Calculated properties

r2SCAN+rVV10 run on SrPtSb [I4₁md] finished: ρ = 8.47 g/cm³, energy relative to the most stable decomposition products = -68 meV/atom, cohesive energy = 4.69 eV atom⁻¹, N(EF) = 0.35 per eV per atom
r2SCAN+rVV10 run on lead selenite [P2₁/m] finished: E_form = -1.16 eV atom⁻¹; vs experimental value: formation enthalpy = -127.3 kcal/mol (298 K)